Calculations on Al/Rh-terminated RhAl(110) with adsorbed HF with rev-vdW-DF2 yield a F–H bond distance in the adsorbate of 0.95 Å.
With rev-vdW-DF2, we obtain for surface-bound HF on silicon-terminated NbSi2(10-12) a F–H bond distance in the adsorbate of 0.95 Å.
Calculations on HF adsorbed on Si-terminated C54-TiSi2(111) with rev-vdW-DF2 yield a F–H bond distance in the adsorbate of 0.95 Å.
With rev-vdW-DF2, we obtain for HF adsorbed on the Ir(211) surface precovered with 3.7 × 10^14 N atoms/cm² (surface cell area 1.09 nm²) a F–H bond distance in the adsorbate of 0.95 Å.